DFT results

Calculations on an O atom (bonded to 2 In and 1 Zn; 2.46 Å from the defect) at an O vacancy holding one H (charge -1; as H on metal; the missing O was bonded to 2 In and 2 Ga; nearest metals Ga at 2.1 Å, In at 2.4 Å, Ga at 2.4 Å, In at 2.8 Å and In at 3.2 Å) in melt-quenched amorphous InGaZnO4 (quench rate 270 K/ps) with r²SCAN (remark: not checked against measurements; a learned potential made the glass; it may ionize in a larger cell; metals trap two of the electrons, and in HSE06 such forms are almost never as stable as charge +1; includes a lasting rearrangement of the glass; without the cell's charged background, about 0.2 eV higher per unit of positive charge; with the core hole its sign may differ) yield an initial-state O 1s binding-energy shift (relative to its element's mean in the defect-free film) of -0.21 eV and an initial-state O 1s binding-energy shift (relative to the same atom without the defect) of 0.10 eV.
With r2SCAN+rVV10, we obtain for the reaction O-H* + SiMe3(NMe2) → O-SiMe3* + HNMe2 (first ligand exchange) on hydroxylated α-Al2O3(1-102), with 4.1 terminal OH and 4.1 bridging OH per nm² (in-plane supercell area 1.22 nm²) (remark: other bonds change too) a zero-point correction to the adsorption energy before reaction of 0.04 eV and a zero-point correction to the reaction energy (from the separated reactants to the separated products) of 0.05 eV.
With r2SCAN+rVV10, we obtain for the band of the Ge-H stretch of GeH bonded to three Si (one mode per cell) at the reacting site before the step H* + H* → H2(g) (at two bonded surface atoms (Si-H and Ge-H)) on hydrogen-terminated Si(110) surface (1.3 nm² per periodic cell) a harmonic wavenumber of 2063 cm-1, an anharmonic wavenumber (Morse estimate) of 1982 cm-1 and a harmonic wavenumber with D in place of H of 1468 cm-1.
Calculations on the band of the O-H stretch of weakly hydrogen-bonded OH bonded to Si (one mode per cell) at the reacting site after the step Mo(CO)6 → Mo(CO)5* + CO on α-cristobalite SiO2(101) surface with 4.9 single silanol groups per nm² (1.6 nm² per periodic cell) with rev-vdW-DF2 (remark: such values missed their lab check in r2SCAN+rVV10; the product may have lower forms) yield a harmonic wavenumber of 3678 cm-1.
Calculations on the reaction Si-CH3 + H2 → Si-H + CH4 of one molecule with one Si-CH3 bond in amorphous Si36N22C28H54 (SiCN:H, [H] = 39 at.%) (reaction product from one 1.86 Å bond picked for low TS energy, with 3 N and 1 C on the attacked Si and 3 H and 1 Si on the leaving C, whose other bonds made 109°, 112° and 113° with the reacting bond) with r2SCAN+rVV10 (remark: the glass is a bond-switching model) yield a distance from the attacked Si to the molecule's attacking H of 1.48 Å.
With scalar-relativistic PBE0, we obtain for an isolated pair of neutral K and Mn atoms (lowest electronic state found, relative to the separate atoms) (remark: not checked against measurements) an interaction energy (1.1 Å apart) of 48.01 eV, an interaction energy (1.2 Å apart) of 32.25 eV, an interaction energy (1.3 Å apart) of 21.85 eV, an interaction energy (1.4 Å apart) of 15.04 eV, an interaction energy (1.5 Å apart) of 10.64 eV and an interaction energy (1.6 Å apart) of 7.717 eV.
Calculations on gas-phase CHF2CF2 fragmentation yielding CHF2 and CF2 (parent molecule: 1,1,2,2-tetrafluoroethyl radical) with ωB97M-V//ωB97X-D3(BJ) (remark: not checked against measurements) yield a bond dissociation energy at 0 K of 2.26 eV.
Calculations on bis(2,4-dimethylpentadienyl)ruthenium adsorbed on a full inhibitor layer of acetic acid (bound by AcOH + NH2* → C2H3O2* + NH3; 4.3 per nm²), less one molecule per cell, on a-Si3N4 surface bearing 4.3 NH2 groups and 4.3 NH groups per nm² (in-plane cell area 1.16 nm²) with r2SCAN+rVV10 (remark: one patch of a glass that a learned potential made; the slab has a lower form) yield a shortest distance from the molecule's H to an inhibitor's O of 2.32 Å, a height of the precursor's Ru above the undisturbed layer's top heavy atom of 1.3 Å and a net Bader charge of the adsorbed molecule of 0.03 e.
Calculations on the reaction Si-C + HF → Si-F + H-C of one molecule with one Si-C bond in amorphous Si46N32C26H28 (SiCN:H, [H] = 21 at.%) (at one 1.91 Å bond picked for a low product, with the attacked Si bonded to 2 N and 2 C, and the leaving C to 1 H and 3 Si at angles of 84°, 114° and 122° to the bond, at the transition state) with r2SCAN+rVV10 (remark: the glass is a bond-switching model) yield a Bader charge of the attacked Si of 2.97 e, a Bader charge of the leaving C of -1.98 e, a Bader charge of the molecule's F of -0.79 e and a Bader charge of the transferred H of 0.52 e.
With a mean-field microkinetic model on r2SCAN+rVV10//rev-vdW-DF2 (worse than guessing on published processes), we obtain for thermal ALD of CuAl2 on Al-terminated θ-CuAl2(001) from Cu(P(CH3)3)Cp, then AlI3, then H2 (doses: 10 Pa for 2 s then 100 Pa for 10 s then 100 Pa for 10 s, with 5 s purges) (remark: this model missed its lab check; the precursor already loosens a ligand as it lands; the model has no sink for the precursor's carbon, so any that stays limits growth; saturation is unsure, as dense layers rebuild the surface; no growth of CuAl2, with solid C favoured; that may be false, as this functional puts deposition too far uphill; not yet steady; a gap in growth may be false, as a full layer can jam in the model) a net Al growth per cycle (100 °C) of 0.00 atoms/nm², a net Cu growth per cycle (100 °C) of 0.0057 atoms/nm², a net Al growth per cycle (300 °C) of 0.00 atoms/nm² and a net Cu growth per cycle (300 °C) of 0.00 atoms/nm².
With r²SCAN, we obtain for polar orthorhombic (Pca21) ZrO2 with La on 12.5% of the cation sites and compensating vacancies on 3.12% of the O sites, with the dopants filling adjacent cation planes in turn, normal to the polar phase's a axis (stress-free, Zr28La4O62 cell, single domain, axis 1 the long one and 3 along the polarization as counted from fluorite) (remark: not checked against measurements; a more distorted form of the stress-free polar phase is lower) an elastic constant C44 of 59 GPa, an elastic constant C55 of 51 GPa and an elastic constant C66 of 65 GPa.
Calculations on pristine ZrN(100) with r2SCAN ΔSCF on r2SCAN+rVV10 geometries (remark: its lab check passed, but had no case like this; its calibration, in a metal, may not carry over) yield a core-level Zr 3d5/2 binding energy (interior line, in the bulk, from the Fermi level, calibrated to one measured line) of 179.74 eV.
Calculations on the aqueous ligand substitution [VO2(OH)2]⁻ + C6H6O2 → [VO2(C6H5O2)(OH)]⁻ + H2O (ligand, in any protonation state: catecholate) with DLPNO-CCSD(T)/CBS//B3LYP-D4 plus ωB97M-V/SMD solvation with no outer waters (remark: not checked against measurements, and ωB97M-V/SMD's mean absolute error on binding constants is 8.1 log units; a large T1 diagnostic) yield a log10 of the equilibrium constant at 25 °C of 1.3.
Calculations on an isolated system of one neutral chromium atom and one neutral copper atom (state: lowest found, ratio: interaction energy / unscreened nuclear repulsion energy) with scalar-relativistic r2SCAN (remark: not checked against measurements) yield a screening function (2 Å apart) of -0.000184 and a screening function (2.2 Å apart) of -0.000316.
With r2SCAN+rVV10, we obtain for zinc blende ZnO doped with 8.33% Mg on the cation sites (fully relaxed, single Zn44Mg4O48 SQS) a mean Bader charge of Zn of 1.28 e, a mean Bader charge of Mg of 1.73 e and a mean Bader charge of O of -1.32 e.
With one-shot HSE06 on r2SCAN+rVV10 orbitals and geometries, we obtain for an isolated slab with 5 metal-atom layers built from bulk P21/c HfO2 in the (-111) orientation (adsorbate density 1 HCl/44 Å² on each face) (remark: this method missed its lab check; sensitive to the arrangement of H; the k-mesh can miss a band edge) an ionisation energy (from the bulk band edge, mean of both faces) of 8.13 eV.
With r2SCAN-D4//ωB97X-D3(BJ), we obtain for the gas-phase ion-pair formation e⁻ + MoCp2F2 → MoCpF2⁺ + Cp⁻ + e⁻ (remark: not checked against measurements; a ground state's spin is unsure) a thermochemical threshold energy at 0 K of 7.69 eV.
With r2SCAN with spin–orbit coupling + Boltzmann transport with a constant mean free path, we obtain for Ta3B2 (P4/mbm) (r2SCAN structure) (remark: not checked against measurements) a transverse orbital magnetoresistance Δρ/ρ (averaged over three axes, with field times mean free path at 100 T nm) of 1.4 %, a transverse orbital magnetoresistance Δρ/ρ (averaged over three axes, with field times mean free path at 1000 T nm) of 35 %, a longitudinal orbital magnetoresistance Δρ/ρ (averaged over three axes, with field times mean free path at 100 T nm) of 0.38 % and a longitudinal orbital magnetoresistance Δρ/ρ (averaged over three axes, with field times mean free path at 1000 T nm) of 6.2 %.
With RPBE ΔSCF on r2SCAN+rVV10 geometries, we obtain for a surface Rh atom (bonded to H and 9 Rh, and to C of the adsorbate; level with the adsorbate-free surface's top heavy atom; one of 2 alike) beside reacted GaEt3 (split into C2H5Ga (on Rh) and 2 × C2H5 (on Rh)) on pristine Rh(111) (adsorbed at a surface density of 1.01 × 10¹⁴ per cm²) (remark: its lab check passed, but had no case like this; other products may be lower) a core-level Rh 3d5/2 binding energy (from the Fermi level, calibrated to one measured line) of 306.96 eV and a core-level Rh 3d5/2 binding-energy shift (relative to the substrate's own line) of -0.26 eV.
Calculations on the reaction GaH(g) + NH2* → NH(GaH2)* (insertion in a surface bond) at a surface Al atom on H-passivated AlN(0001), except at the reaction site (H coverage of 3/4 monolayer, adjacent Al-H group, surface supercell of 1.00 nm²) with rev-vdW-DF2//r2SCAN+rVV10 (remark: not checked against measurements; the surface rearranged as it relaxed) yield an adsorption energy before reaction (negative if bound) of -2.40 eV and a reaction energy (from the separated reactants to the product) of -1.79 eV.
Calculations on a near-interface Si dangling bond backed by three Si, Si2N2O on Si(001) (1.0 Å into the Si from interface 2, total charge 0, reaction: Si• + HF → Si-F + H) with r2SCAN+rVV10 (remark: one path at one site in one model; the released atom ends up bonded, not free; not checked against measurements) yield a reaction energy (final less initial state) of -0.58 eV.
With optB88-vdW//rev-vdW-DF2, we obtain for SiH(CH3)2* → SiHCH3* + CH3* on Cu(111) (remark: the same calculation in rev-vdW-DF2 missed its lab check) an activation barrier from the adsorbed reactant of 1.33 eV.
With rev-vdW-DF2//r2SCAN+rVV10, we obtain for a full inhibitor layer of pyridine (bound by pyridine → pyridine*) on bare Ru(0001) surface (surface cell area 1.57 nm², 2.5 molecules nm⁻²) (remark: r2SCAN+rVV10 missed its lab check on layers' densities and losses) a mean reaction energy per molecule of -2.15 eV and a reaction energy of putting back the most weakly held molecule of -1.90 eV.
Calculations on polar o-HfO2 with 3.12% of the cations replaced by Ca and 1.56% of the O sites left vacant as compensation ((001) thin film, in-plane biaxial strain -3%, one Hf31CaO63 quasirandom supercell, homogeneous ferroelectric switching with the path passing through the tetragonal polymorph) with LDA (remark: the same calculation in r2SCAN+rVV10 missed its lab check; real films switch at far lower fields) yield an intrinsic coercive field from the path's steepest slope (forward) of 14.2 MV/cm and an intrinsic coercive field from the path's steepest slope (backward) of 11.9 MV/cm.